Relaxed structures from a DFT study of these cases:
- a 2-atom Au cluster on bare CoSi2(111), ending in a Si-Co-Si trilayer
- a single Au adatom on bare CoSi2(111), ending in a Si-Co-Si trilayer
- a 3-atom Au cluster on bare CoSi2(111), ending in a Si-Co-Si trilayer
- a 4-atom Au cluster on bare CoSi2(111), ending in a Si-Co-Si trilayer
- a 5-atom Au cluster on bare CoSi2(111), ending in a Si-Co-Si trilayer
- a 6-atom Au cluster on bare CoSi2(111), ending in a Si-Co-Si trilayer

They can include metastable forms and reference structures, such as a clean host or a free molecule. Learned potentials proposed many of the starting structures, and made any amorphous part.

A slab (AuCo27Si54), relaxed in r2SCAN+rVV10 with the first 27 atoms held:
82
Lattice="11.2586 0 0 -5.6293 9.7502 0 0 0 26.1" pbc="T T F"
Si 0 0 2
Si 3.753 0 2
Si 7.506 0 2
Si -1.876 3.25 2
Si 1.876 3.25 2
Si 5.629 3.25 2
Si -3.753 6.5 2
Si 0 6.5 2
Si 3.753 6.5 2
Co 0 2.167 2.766
Co 3.753 2.167 2.766
Co 7.506 2.167 2.766
Co -1.876 5.417 2.766
Co 1.876 5.417 2.766
Co 5.629 5.417 2.766
Co -3.753 8.667 2.766
Co 0 8.667 2.766
Co 3.753 8.667 2.766
Si 1.876 1.083 3.532
Si 5.629 1.083 3.532
Si 9.382 1.083 3.532
Si 0 4.333 3.532
Si 3.753 4.333 3.532
Si 7.506 4.333 3.532
Si -1.876 7.584 3.532
Si 1.876 7.584 3.532
Si 5.629 7.584 3.532
Si 0 2.158 5.037
Si 3.748 2.169 5.037
Si 7.51 2.169 5.037
Si -1.884 5.421 5.037
Si 1.884 5.421 5.037
Si 5.629 5.416 5.022
Si -3.752 8.667 5.022
Si 0 8.662 5.037
Si 3.752 8.667 5.022
Co 5.629 1.083 5.839
Co 0 4.333 5.836
Co 5.629 7.583 5.812
Co 1.877 1.074 5.865
Co 9.381 1.074 5.865
Co 3.762 4.337 5.865
Co 7.497 4.338 5.865
Co -1.885 7.589 5.865
Co 1.884 7.589 5.865
Si -1.876 3.25 6.644
Si 1.876 3.25 6.644
Si 0 6.5 6.644
Si 0 0.004 6.678
Si 3.759 0.003 6.683
Si 7.5 0.003 6.683
Si 5.629 3.243 6.683
Si -3.75 6.498 6.678
Si 3.749 6.498 6.678
Si 5.629 7.583 8.011
Si 5.629 1.083 8.127
Si 0 4.333 8.13
Si 1.866 1.065 8.167
Si 9.392 1.065 8.167
Si 3.763 4.351 8.167
Si 7.495 4.351 8.167
Si -1.898 7.584 8.167
Si 1.897 7.584 8.167
Co -1.877 3.25 8.927
Co 1.877 3.25 8.927
Co 0 6.501 8.927
Co 3.777 0.014 8.989
Co 7.481 0.014 8.989
Co 5.629 3.222 8.989
Co 3.802 6.529 9.005
Co 7.456 6.529 9.005
Co 5.629 9.693 9.005
Si 0 2.167 9.59
Si 3.737 2.175 9.617
Si 7.521 2.175 9.617
Si -1.876 5.416 9.59
Si 1.875 5.416 9.59
Si -0.001 8.649 9.617
Si 5.629 5.285 9.753
Si -3.639 8.733 9.752
Si 3.639 8.733 9.752
Au 5.629 7.583 10.678

A slab (AuCo27Si54), relaxed in r2SCAN+rVV10 with the first 27 atoms held:
82
Lattice="11.2586 0 0 -5.6293 9.7502 0 0 0 26.1" pbc="T T F"
Si 0 0 2
Si 3.753 0 2
Si 7.506 0 2
Si -1.876 3.25 2
Si 1.876 3.25 2
Si 5.629 3.25 2
Si -3.753 6.5 2
Si 0 6.5 2
Si 3.753 6.5 2
Co 0 2.167 2.766
Co 3.753 2.167 2.766
Co 7.506 2.167 2.766
Co -1.876 5.417 2.766
Co 1.876 5.417 2.766
Co 5.629 5.417 2.766
Co -3.753 8.667 2.766
Co 0 8.667 2.766
Co 3.753 8.667 2.766
Si 1.876 1.083 3.532
Si 5.629 1.083 3.532
Si 9.382 1.083 3.532
Si 0 4.333 3.532
Si 3.753 4.333 3.532
Si 7.506 4.333 3.532
Si -1.876 7.584 3.532
Si 1.876 7.584 3.532
Si 5.629 7.584 3.532
Si 0 2.166 5.022
Si 3.744 2.172 5.039
Si 7.515 2.171 5.039
Si -1.877 5.417 5.022
Si 1.877 5.417 5.022
Si 5.63 5.412 5.038
Si -3.749 8.669 5.038
Si 0 8.656 5.04
Si 3.749 8.669 5.038
Co 5.63 1.083 5.834
Co 0 4.333 5.813
Co 5.63 7.583 5.84
Co 1.867 1.087 5.866
Co 9.392 1.087 5.865
Co 3.745 4.34 5.866
Co 7.514 4.339 5.865
Co -1.877 7.573 5.866
Co 1.878 7.573 5.865
Si 3.754 0 6.642
Si 7.506 0 6.641
Si 5.63 3.249 6.642
Si 1.879 3.248 6.68
Si 9.38 3.248 6.679
Si 0 6.503 6.679
Si 3.76 6.504 6.685
Si 7.5 6.503 6.685
Si 5.629 9.742 6.685
Si 0 4.333 8.013
Si 5.63 1.083 8.132
Si 5.63 7.583 8.13
Si 1.865 1.101 8.171
Si 9.395 1.101 8.17
Si 3.732 4.334 8.171
Si 7.529 4.334 8.17
Si -1.866 7.563 8.17
Si 1.867 7.563 8.17
Co 3.754 -0.001 8.924
Co 7.507 -0.001 8.924
Co 5.63 3.25 8.924
Co -1.826 3.278 9.008
Co 1.827 3.278 9.009
Co 0.001 6.442 9.008
Co 3.778 6.514 8.993
Co 7.482 6.514 8.992
Co 5.63 9.721 8.993
Si 3.753 2.166 9.589
Si 7.507 2.166 9.589
Si 5.63 5.398 9.618
Si -3.736 8.675 9.618
Si 0.001 8.666 9.589
Si 3.738 8.675 9.618
Si 0.001 2.034 9.758
Si -1.99 5.482 9.758
Si 1.992 5.482 9.758
Au 0.001 4.333 10.683

A slab (AuCo27Si54), relaxed in RPBE with the first 27 atoms held:
82
Lattice="11.2586 0 0 -5.6293 9.7502 0 0 0 26.1" pbc="T T F"
Si 0 0 2
Si 3.753 0 2
Si 7.506 0 2
Si -1.876 3.25 2
Si 1.876 3.25 2
Si 5.629 3.25 2
Si -3.753 6.5 2
Si 0 6.5 2
Si 3.753 6.5 2
Co 0 2.167 2.766
Co 3.753 2.167 2.766
Co 7.506 2.167 2.766
Co -1.876 5.417 2.766
Co 1.876 5.417 2.766
Co 5.629 5.417 2.766
Co -3.753 8.667 2.766
Co 0 8.667 2.766
Co 3.753 8.667 2.766
Si 1.876 1.083 3.532
Si 5.629 1.083 3.532
Si 9.382 1.083 3.532
Si 0 4.333 3.532
Si 3.753 4.333 3.532
Si 7.506 4.333 3.532
Si -1.876 7.584 3.532
Si 1.876 7.584 3.532
Si 5.629 7.584 3.532
Si 0 2.16 5.067
Si 3.748 2.169 5.067
Si 7.511 2.169 5.067
Si -1.882 5.42 5.067
Si 1.882 5.42 5.067
Si 5.629 5.414 5.053
Si -3.75 8.668 5.053
Si 0 8.661 5.068
Si 3.75 8.668 5.053
Co 1.878 1.074 5.939
Co 5.629 1.083 5.911
Co 9.38 1.074 5.939
Co 0 4.333 5.907
Co 3.762 4.337 5.939
Co 7.497 4.337 5.939
Co -1.884 7.59 5.939
Co 1.884 7.59 5.939
Co 5.629 7.583 5.884
Si 0 0.005 6.788
Si 3.759 0.004 6.801
Si 7.5 0.004 6.801
Si 5.629 3.243 6.801
Si -1.876 3.25 6.771
Si 1.876 3.25 6.771
Si -3.748 6.497 6.788
Si 0 6.5 6.771
Si 3.748 6.497 6.788
Si 5.629 7.583 8.134
Si 5.629 1.083 8.243
Si 0 4.333 8.245
Si 1.865 1.067 8.287
Si 9.393 1.067 8.287
Si 3.761 4.351 8.287
Si 7.497 4.351 8.287
Si -1.896 7.582 8.287
Si 1.896 7.582 8.287
Co -1.877 3.25 9.103
Co 1.877 3.25 9.103
Co 0 6.5 9.103
Co 3.781 0.017 9.156
Co 7.477 0.016 9.156
Co 5.629 3.217 9.156
Co 3.808 6.532 9.172
Co 7.45 6.532 9.172
Co 5.629 9.686 9.172
Si 0 2.166 9.801
Si 3.734 2.178 9.836
Si 7.525 2.178 9.836
Si -1.877 5.417 9.801
Si 1.877 5.417 9.801
Si 0 8.645 9.836
Si 5.629 5.276 9.956
Si -3.632 8.737 9.956
Si 3.631 8.737 9.956
Au 5.629 7.583 10.943

A slab (Au2Co27Si54), relaxed in r2SCAN+rVV10 with the first 27 atoms held:
83
Lattice="11.2586 0 0 -5.6293 9.7502 0 0 0 26.1" pbc="T T F"
Si 0 0 2
Si 3.753 0 2
Si 7.506 0 2
Si -1.876 3.25 2
Si 1.876 3.25 2
Si 5.629 3.25 2
Si -3.753 6.5 2
Si 0 6.5 2
Si 3.753 6.5 2
Co 0 2.167 2.766
Co 3.753 2.167 2.766
Co 7.506 2.167 2.766
Co -1.876 5.417 2.766
Co 1.876 5.417 2.766
Co 5.629 5.417 2.766
Co -3.753 8.667 2.766
Co 0 8.667 2.766
Co 3.753 8.667 2.766
Si 1.876 1.083 3.532
Si 5.629 1.083 3.532
Si 9.382 1.083 3.532
Si 0 4.333 3.532
Si 3.753 4.333 3.532
Si 7.506 4.333 3.532
Si -1.876 7.584 3.532
Si 1.876 7.584 3.532
Si 5.629 7.584 3.532
Si -0.001 2.167 5.023
Si 3.755 2.162 5.032
Si 7.494 2.172 5.019
Si -1.877 5.41 5.035
Si 1.875 5.416 5.035
Si 5.638 5.413 5.035
Si -3.76 8.668 5.033
Si 0.004 8.67 5.036
Si 3.754 8.665 5.026
Co 9.368 1.092 5.81
Co 3.757 4.331 5.838
Co -1.879 7.583 5.846
Co 1.873 1.088 5.86
Co 5.632 1.087 5.867
Co 0 4.324 5.868
Co 7.511 4.325 5.869
Co 1.884 7.585 5.865
Co 5.627 7.579 5.869
Si 11.25 0 6.636
Si 0 6.499 6.645
Si -1.878 9.748 6.649
Si -1.872 3.256 6.681
Si 1.884 3.254 6.676
Si 5.629 3.253 6.684
Si -3.75 6.499 6.659
Si 3.755 6.49 6.679
Si 1.867 9.746 6.668
Si 9.365 1.086 8.009
Si 1.86 1.08 8.146
Si 3.76 4.329 8.123
Si -1.868 7.577 8.138
Si 5.645 1.082 8.165
Si -0.007 4.327 8.164
Si 7.525 4.316 8.168
Si 1.877 7.591 8.159
Si 5.627 7.594 8.17
Co 3.745 0.003 8.938
Co 11.171 0.039 8.925
Co 0.001 6.498 8.935
Co 7.548 0.029 9.002
Co 9.398 3.178 9.025
Co 1.906 3.259 8.984
Co 5.617 3.262 8.991
Co 3.759 6.463 8.987
Co 7.506 6.495 8.95
Si 3.767 2.162 9.605
Si -1.874 5.411 9.599
Si 1.865 5.421 9.613
Si 5.643 5.413 9.619
Si -3.704 8.626 9.635
Si -0.002 8.663 9.586
Si 7.403 2.225 9.724
Si 0.111 2.267 9.743
Si 3.696 8.528 9.688
Au 9.341 1.054 10.747
Au 0.76 0.259 11.299

A slab (Au2Co27Si54), relaxed in r2SCAN+rVV10 with the first 27 atoms held:
83
Lattice="11.2586 0 0 -5.6293 9.7502 0 0 0 26.1" pbc="T T F"
Si 0 0 2
Si 3.753 0 2
Si 7.506 0 2
Si -1.876 3.25 2
Si 1.876 3.25 2
Si 5.629 3.25 2
Si -3.753 6.5 2
Si 0 6.5 2
Si 3.753 6.5 2
Co 0 2.167 2.766
Co 3.753 2.167 2.766
Co 7.506 2.167 2.766
Co -1.876 5.417 2.766
Co 1.876 5.417 2.766
Co 5.629 5.417 2.766
Co -3.753 8.667 2.766
Co 0 8.667 2.766
Co 3.753 8.667 2.766
Si 1.876 1.083 3.532
Si 5.629 1.083 3.532
Si 9.382 1.083 3.532
Si 0 4.333 3.532
Si 3.753 4.333 3.532
Si 7.506 4.333 3.532
Si -1.876 7.584 3.532
Si 1.876 7.584 3.532
Si 5.629 7.584 3.532
Si 0.008 2.17 5.037
Si 3.753 2.154 5.019
Si 7.499 2.171 5.037
Si -1.876 5.415 5.036
Si 1.877 5.416 5.024
Si 5.63 5.416 5.024
Si -3.754 8.671 5.036
Si 0.002 8.671 5.036
Si 3.754 8.658 5.035
Co 9.383 1.082 5.842
Co 3.753 4.317 5.809
Co -1.876 7.585 5.841
Co 1.883 1.087 5.866
Co 5.623 1.087 5.866
Co 0.007 4.34 5.867
Co 7.5 4.341 5.867
Co 1.874 7.577 5.868
Co 5.633 7.578 5.868
Si -0.001 0.002 6.646
Si 7.508 0.002 6.645
Si -1.876 3.252 6.644
Si 3.754 6.491 6.642
Si 1.869 3.247 6.674
Si 5.638 3.247 6.673
Si -3.745 6.506 6.686
Si -0.007 6.506 6.686
Si -1.876 9.746 6.687
Si 3.753 4.317 8.008
Si 9.383 1.099 8.136
Si -1.875 7.586 8.13
Si 1.887 1.102 8.167
Si 5.621 1.102 8.167
Si 0.012 4.332 8.165
Si 7.497 4.332 8.165
Si 1.889 7.571 8.165
Si 5.619 7.572 8.166
Co 0.003 -0.001 8.932
Co -1.875 3.254 8.934
Co 3.755 6.397 8.938
Co 1.876 9.749 8.931
Co 1.93 3.283 9.012
Co 5.578 3.282 9.011
Co -3.728 6.522 8.999
Co -0.021 6.521 8.999
Co -1.876 9.729 8.995
Si 0.002 2.168 9.59
Si 7.506 2.168 9.589
Si -1.875 5.405 9.621
Si -3.757 8.682 9.614
Si 0.005 8.682 9.613
Si 3.754 8.741 9.627
Si 3.754 2.045 9.729
Si 1.736 5.445 9.724
Si 5.774 5.443 9.722
Au 3.756 4.316 10.75
Au 3.718 7.067 11.362

A slab (Au2Co27Si54), relaxed in r2SCAN+rVV10 with the first 27 atoms held:
83
Lattice="11.2586 0 0 -5.6293 9.7502 0 0 0 26.1" pbc="T T F"
Si 0 0 2
Si 3.753 0 2
Si 7.506 0 2
Si -1.876 3.25 2
Si 1.876 3.25 2
Si 5.629 3.25 2
Si -3.753 6.5 2
Si 0 6.5 2
Si 3.753 6.5 2
Co 0 2.167 2.766
Co 3.753 2.167 2.766
Co 7.506 2.167 2.766
Co -1.876 5.417 2.766
Co 1.876 5.417 2.766
Co 5.629 5.417 2.766
Co -3.753 8.667 2.766
Co 0 8.667 2.766
Co 3.753 8.667 2.766
Si 1.876 1.083 3.532
Si 5.629 1.083 3.532
Si 9.382 1.083 3.532
Si 0 4.333 3.532
Si 3.753 4.333 3.532
Si 7.506 4.333 3.532
Si -1.876 7.584 3.532
Si 1.876 7.584 3.532
Si 5.629 7.584 3.532
Si 0.001 2.166 5.035
Si 3.753 2.166 5.023
Si 7.507 2.169 5.026
Si -1.877 5.426 5.035
Si 1.878 5.421 5.032
Si 5.631 5.41 5.034
Si -3.747 8.67 5.035
Si 0.001 8.654 5.019
Si 3.748 8.669 5.036
Co 5.629 1.067 5.809
Co 0 4.338 5.839
Co 5.63 7.581 5.846
Co 1.883 1.089 5.868
Co 9.377 1.09 5.865
Co 3.75 4.328 5.86
Co 7.511 4.333 5.869
Co -1.872 7.591 5.869
Co 1.871 7.584 5.867
Si 0.001 0 6.646
Si 5.633 3.243 6.636
Si 3.755 6.5 6.649
Si 3.746 0.001 6.68
Si -1.869 3.257 6.68
Si 1.869 3.255 6.678
Si -3.754 6.503 6.658
Si -0.003 6.498 6.686
Si 1.885 9.745 6.668
Si 5.635 1.069 8.008
Si 0 4.34 8.123
Si 3.763 4.321 8.147
Si 5.631 7.594 8.138
Si 1.885 1.081 8.164
Si 9.375 1.08 8.16
Si 7.497 4.326 8.17
Si -1.871 7.609 8.169
Si 1.869 7.598 8.166
Co 0.001 0.002 8.936
Co 5.638 3.155 8.925
Co -3.749 6.503 8.95
Co 3.754 6.493 8.938
Co 3.807 0.049 9.023
Co 7.458 0.022 9.002
Co -1.847 3.274 8.989
Co 1.854 3.271 8.987
Co -0.005 6.483 8.993
Si 0.002 2.153 9.615
Si -1.883 5.431 9.62
Si 1.875 5.432 9.606
Si 5.64 5.481 9.635
Si -3.75 8.671 9.599
Si 3.756 8.667 9.587
Si 3.611 2.212 9.745
Si 7.653 2.187 9.688
Si 0 8.549 9.724
Au 5.67 1.062 10.746
Au 5.042 3.782 11.301

A slab (Au2Co27Si54), relaxed in r2SCAN+rVV10 with the first 27 atoms held:
83
Lattice="11.2586 0 0 -5.6293 9.7502 0 0 0 26.1" pbc="T T F"
Si 0 0 2
Si 3.753 0 2
Si 7.506 0 2
Si -1.876 3.25 2
Si 1.876 3.25 2
Si 5.629 3.25 2
Si -3.753 6.5 2
Si 0 6.5 2
Si 3.753 6.5 2
Co 0 2.167 2.766
Co 3.753 2.167 2.766
Co 7.506 2.167 2.766
Co -1.876 5.417 2.766
Co 1.876 5.417 2.766
Co 5.629 5.417 2.766
Co -3.753 8.667 2.766
Co 0 8.667 2.766
Co 3.753 8.667 2.766
Si 1.876 1.083 3.532
Si 5.629 1.083 3.532
Si 9.382 1.083 3.532
Si 0 4.333 3.532
Si 3.753 4.333 3.532
Si 7.506 4.333 3.532
Si -1.876 7.584 3.532
Si 1.876 7.584 3.532
Si 5.629 7.584 3.532
Si -0.001 2.162 5.036
Si 3.753 2.169 5.036
Si 7.51 2.166 5.032
Si -1.881 5.422 5.033
Si 1.881 5.42 5.035
Si 5.629 5.416 5.023
Si -3.75 8.666 5.027
Si 0.008 8.662 5.035
Si 3.742 8.674 5.02
Co 5.633 1.081 5.838
Co -0.002 4.336 5.848
Co 5.615 7.59 5.81
Co 1.879 1.076 5.865
Co 9.38 1.08 5.867
Co 3.76 4.337 5.867
Co 7.5 4.333 5.859
Co -1.873 7.588 5.868
Co 1.885 7.583 5.87
Si 1.877 3.25 6.647
Si -3.756 6.506 6.633
Si -0.001 0.01 6.669
Si 3.762 0.003 6.679
Si 7.503 -0.001 6.686
Si 5.63 3.242 6.675
Si -1.875 3.252 6.651
Si 0.003 6.498 6.66
Si 3.75 6.494 6.68
Si 5.621 7.595 8.011
Si 5.635 1.08 8.124
Si 0.009 4.33 8.14
Si 7.501 4.347 8.144
Si 1.87 1.079 8.159
Si 9.39 1.07 8.166
Si 3.755 4.342 8.164
Si -1.884 7.581 8.169
Si 1.9 7.576 8.168
Co 1.878 3.25 8.937
Co 9.376 3.255 8.941
Co 7.433 6.554 8.92
Co 3.786 0.013 8.986
Co 7.488 0.005 8.992
Co 5.636 3.221 8.983
Co 0.004 6.502 8.953
Co 3.821 6.523 9.022
Co 5.624 9.699 9.001
Si 0.002 2.17 9.588
Si 3.743 2.175 9.614
Si 7.517 2.157 9.607
Si -1.817 5.396 9.637
Si 1.883 5.418 9.601
Si 0.008 8.656 9.621
Si 5.6 5.276 9.735
Si 3.65 8.726 9.725
Si -3.664 8.781 9.684
Au 5.63 7.633 10.749
Au 7.654 5.718 11.296

A slab (Au2Co27Si54), relaxed in r2SCAN+rVV10 with the first 27 atoms held:
83
Lattice="11.2586 0 0 -5.6293 9.7502 0 0 0 26.1" pbc="T T F"
Si 0 0 2
Si 3.753 0 2
Si 7.506 0 2
Si -1.876 3.25 2
Si 1.876 3.25 2
Si 5.629 3.25 2
Si -3.753 6.5 2
Si 0 6.5 2
Si 3.753 6.5 2
Co 0 2.167 2.766
Co 3.753 2.167 2.766
Co 7.506 2.167 2.766
Co -1.876 5.417 2.766
Co 1.876 5.417 2.766
Co 5.629 5.417 2.766
Co -3.753 8.667 2.766
Co 0 8.667 2.766
Co 3.753 8.667 2.766
Si 1.876 1.083 3.532
Si 5.629 1.083 3.532
Si 9.382 1.083 3.532
Si 0 4.333 3.532
Si 3.753 4.333 3.532
Si 7.506 4.333 3.532
Si -1.876 7.584 3.532
Si 1.876 7.584 3.532
Si 5.629 7.584 3.532
Si 0.016 2.158 5.04
Si 3.753 2.168 5.035
Si 7.49 2.158 5.041
Si -1.876 5.435 5.04
Si 1.905 5.433 5.032
Si 5.601 5.433 5.033
Si 3.753 8.634 5.033
Si -3.754 8.666 5.035
Si 0.001 8.666 5.035
Co 9.383 1.047 5.826
Co 0.032 4.351 5.826
Co 7.475 4.351 5.828
Co 1.882 1.08 5.859
Co 5.624 1.08 5.859
Co 3.753 4.336 5.862
Co -1.876 7.589 5.859
Co 1.878 7.582 5.862
Co 5.628 7.582 5.862
Si -1.874 3.249 6.471
Si 3.753 0 6.681
Si 1.887 3.246 6.669
Si 5.619 3.246 6.67
Si -3.754 6.511 6.67
Si 0.002 6.511 6.67
Si 3.753 6.5 6.69
Si -5.62 9.743 6.669
Si 1.868 9.743 6.669
Si 9.383 1.054 8.127
Si 0.026 4.348 8.127
Si 7.478 4.349 8.13
Si 1.882 1.08 8.159
Si 5.625 1.08 8.159
Si 3.753 4.324 8.167
Si -1.876 7.589 8.159
Si 1.87 7.587 8.167
Si 5.637 7.588 8.167
Co -1.878 3.252 8.69
Co -0.007 0.017 8.973
Co 3.754 -0.001 8.974
Co 7.513 0.016 8.974
Co 1.859 3.248 8.974
Co 5.647 3.247 8.975
Co -3.742 6.487 8.976
Co -0.01 6.486 8.976
Co 3.754 6.5 8.983
Si -0.049 2.195 9.642
Si 3.753 2.176 9.639
Si 7.554 2.193 9.642
Si -1.875 5.362 9.643
Si 1.878 5.417 9.647
Si 5.628 5.417 9.647
Si -3.761 8.663 9.639
Si 0.009 8.662 9.639
Si 3.753 8.665 9.646
Au -1.869 3.237 11.197
Au 9.403 3.21 13.704

A slab (Au2Co27Si54), relaxed in RPBE with the first 27 atoms held:
83
Lattice="11.2586 0 0 -5.6293 9.7502 0 0 0 26.1" pbc="T T F"
Si 0 0 2
Si 3.753 0 2
Si 7.506 0 2
Si -1.876 3.25 2
Si 1.876 3.25 2
Si 5.629 3.25 2
Si -3.753 6.5 2
Si 0 6.5 2
Si 3.753 6.5 2
Co 0 2.167 2.766
Co 3.753 2.167 2.766
Co 7.506 2.167 2.766
Co -1.876 5.417 2.766
Co 1.876 5.417 2.766
Co 5.629 5.417 2.766
Co -3.753 8.667 2.766
Co 0 8.667 2.766
Co 3.753 8.667 2.766
Si 1.876 1.083 3.532
Si 5.629 1.083 3.532
Si 9.382 1.083 3.532
Si 0 4.333 3.532
Si 3.753 4.333 3.532
Si 7.506 4.333 3.532
Si -1.876 7.584 3.532
Si 1.876 7.584 3.532
Si 5.629 7.584 3.532
Si 0 2.165 5.065
Si 3.751 2.166 5.057
Si 7.508 2.171 5.058
Si -1.879 5.425 5.065
Si 1.879 5.42 5.063
Si 5.631 5.412 5.066
Si -3.749 8.67 5.064
Si 0 8.654 5.051
Si 3.749 8.669 5.066
Co 1.882 1.089 5.94
Co 5.63 1.07 5.883
Co 9.378 1.09 5.939
Co -0.001 4.337 5.908
Co 3.75 4.327 5.938
Co 7.511 4.333 5.946
Co -1.873 7.592 5.942
Co 1.87 7.583 5.938
Co 5.631 7.582 5.916
Si 0.001 0.001 6.767
Si 3.745 0.002 6.787
Si 5.633 3.245 6.752
Si -1.869 3.256 6.796
Si 1.868 3.254 6.793
Si -3.753 6.504 6.777
Si -0.004 6.498 6.798
Si 3.756 6.501 6.765
Si 1.886 9.744 6.776
Si 5.636 1.067 8.133
Si 0 4.339 8.236
Si 5.631 7.596 8.248
Si 1.886 1.081 8.28
Si 9.374 1.079 8.279
Si 3.765 4.319 8.274
Si 7.497 4.326 8.291
Si -1.873 7.61 8.286
Si 1.869 7.596 8.281
Co 0.002 0.002 9.108
Co 5.637 3.15 9.104
Co 1.849 3.27 9.149
Co -3.75 6.504 9.118
Co 3.754 6.495 9.103
Co 7.452 0.021 9.168
Co 3.814 0.055 9.191
Co -1.843 3.275 9.154
Co -0.007 6.476 9.153
Si 0.002 2.148 9.828
Si -1.887 5.431 9.832
Si 1.877 5.433 9.813
Si 5.639 5.48 9.828
Si -3.746 8.675 9.802
Si 3.756 8.667 9.789
Si 3.607 2.214 9.947
Si 7.655 2.185 9.882
Si -0.002 8.539 9.915
Au 5.68 1.032 11.035
Au 5.058 3.793 11.566

A slab (Au2Co27Si54), relaxed in RPBE with the first 27 atoms held:
83
Lattice="11.2586 0 0 -5.6293 9.7502 0 0 0 26.1" pbc="T T F"
Si 0 0 2
Si 3.753 0 2
Si 7.506 0 2
Si -1.876 3.25 2
Si 1.876 3.25 2
Si 5.629 3.25 2
Si -3.753 6.5 2
Si 0 6.5 2
Si 3.753 6.5 2
Co 0 2.167 2.766
Co 3.753 2.167 2.766
Co 7.506 2.167 2.766
Co -1.876 5.417 2.766
Co 1.876 5.417 2.766
Co 5.629 5.417 2.766
Co -3.753 8.667 2.766
Co 0 8.667 2.766
Co 3.753 8.667 2.766
Si 1.876 1.083 3.532
Si 5.629 1.083 3.532
Si 9.382 1.083 3.532
Si 0 4.333 3.532
Si 3.753 4.333 3.532
Si 7.506 4.333 3.532
Si -1.876 7.584 3.532
Si 1.876 7.584 3.532
Si 5.629 7.584 3.532
Si 0.003 2.165 5.072
Si 3.753 2.168 5.066
Si 7.503 2.165 5.072
Si -1.877 5.42 5.072
Si 1.898 5.429 5.059
Si 5.608 5.429 5.058
Si 3.753 8.642 5.059
Si -3.754 8.666 5.066
Si 0.001 8.666 5.066
Co 1.878 1.082 5.929
Co 5.628 1.083 5.929
Co 9.382 1.053 5.9
Co 0.026 4.349 5.9
Co 3.753 4.333 5.937
Co 7.479 4.349 5.9
Co -1.877 7.585 5.929
Co 1.876 7.584 5.937
Co 5.63 7.584 5.937
Si -1.877 3.25 6.673
Si 3.753 0 6.797
Si 1.879 3.247 6.793
Si 5.626 3.247 6.793
Si -3.752 6.505 6.793
Si -0.001 6.505 6.793
Si 3.753 6.5 6.804
Si -5.625 9.749 6.793
Si 1.872 9.749 6.793
Si 9.382 1.07 8.24
Si 0.012 4.341 8.24
Si 7.493 4.341 8.24
Si 1.881 1.081 8.273
Si 5.625 1.081 8.273
Si 3.753 4.323 8.287
Si -1.877 7.589 8.273
Si 1.867 7.589 8.287
Si 5.638 7.589 8.287
Co -1.877 3.251 8.95
Co -0.005 0.02 9.148
Co 3.753 0 9.141
Co 7.511 0.02 9.148
Co 1.856 3.244 9.148
Co 5.649 3.244 9.148
Co -3.738 6.486 9.148
Co -0.015 6.486 9.148
Co 3.753 6.5 9.146
Si -0.038 2.188 9.884
Si 3.753 2.175 9.857
Si 7.543 2.188 9.883
Si -1.876 5.374 9.883
Si 1.874 5.416 9.853
Si 5.631 5.415 9.854
Si -3.76 8.663 9.857
Si 0.007 8.663 9.857
Si 3.753 8.669 9.853
Au -1.873 3.243 11.537
Au -1.867 3.234 14.1

A slab (Au3Co27Si54), relaxed in r2SCAN+rVV10 with the first 27 atoms held:
84
Lattice="11.2586 0 0 -5.6293 9.7502 0 0 0 26.1" pbc="T T F"
Si 0 0 2
Si 3.753 0 2
Si 7.506 0 2
Si -1.876 3.25 2
Si 1.876 3.25 2
Si 5.629 3.25 2
Si -3.753 6.5 2
Si 0 6.5 2
Si 3.753 6.5 2
Co 0 2.167 2.766
Co 3.753 2.167 2.766
Co 7.506 2.167 2.766
Co -1.876 5.417 2.766
Co 1.876 5.417 2.766
Co 5.629 5.417 2.766
Co -3.753 8.667 2.766
Co 0 8.667 2.766
Co 3.753 8.667 2.766
Si 1.876 1.083 3.532
Si 5.629 1.083 3.532
Si 9.382 1.083 3.532
Si 0 4.333 3.532
Si 3.753 4.333 3.532
Si 7.506 4.333 3.532
Si -1.876 7.584 3.532
Si 1.876 7.584 3.532
Si 5.629 7.584 3.532
Si 0.01 2.174 5.03
Si 3.751 2.178 5.024
Si 7.497 2.168 5.045
Si -1.878 5.419 5.047
Si 1.872 5.404 5.041
Si 5.613 5.414 5.045
Si -3.753 8.666 5.033
Si -0.011 8.67 5.041
Si 3.756 8.665 5.044
Co 1.888 1.092 5.807
Co 9.394 1.097 5.842
Co 7.492 4.336 5.834
Co 1.868 7.573 5.832
Co 5.602 1.094 5.851
Co -0.004 4.33 5.867
Co 3.738 4.325 5.867
Co -1.886 7.59 5.868
Co 5.629 7.582 5.862
Si 0.004 0.003 6.607
Si 7.495 0.008 6.551
Si 9.363 3.264 6.639
Si -0.014 6.502 6.632
Si 3.743 6.5 6.618
Si 7.501 6.494 6.649
Si 1.862 3.256 6.663
Si 5.619 3.255 6.655
Si -1.879 9.747 6.658
Si 1.89 1.089 8.005
Si 5.579 1.083 8.147
Si 9.41 1.096 8.122
Si 7.483 4.338 8.114
Si 1.85 7.573 8.11
Si -0.008 4.334 8.162
Si 3.72 4.315 8.162
Si -1.888 7.598 8.165
Si 5.643 7.591 8.154
Co 7.499 0.025 8.787
Co 0.073 0.035 8.905
Co -0.008 6.515 8.942
Co 3.739 6.505 8.918
Co 3.703 0.028 9.012
Co 1.841 3.184 9.015
Co 5.618 3.259 8.973
Co 9.34 3.262 8.956
Co 7.49 6.467 8.966
Si 7.474 2.192 9.536
Si 3.736 8.646 9.519
Si -1.885 5.42 9.577
Si 1.863 5.41 9.559
Si 5.603 5.416 9.584
Si -0.002 8.684 9.618
Si 3.818 2.222 9.699
Si -0.132 2.258 9.719
Si -3.722 8.539 9.662
Au 1.846 1.048 10.731
Au 2.006 9.339 11.248
Au 10.354 0.308 11.308
